Calculated properties

With MACE-MPA-0+D3(BJ) (machine-learned potential), we obtain for KYTi2O6 in I-42m, no. 121 (remark: without LO-TO splitting) a highest Γ-point phonon frequency of 800 cm-1.
With PBE, we obtain for ZrNbO4 in P-4m2 a mass density of 6.182 g cm⁻³, an average nearest-neighbor distance of 2.058 Å, a unit-cell parameter a of 3.591 Å, a c lattice constant of 5.169 Å and a mean Nb-site bond distance (CN = 4) of 2.043 Å.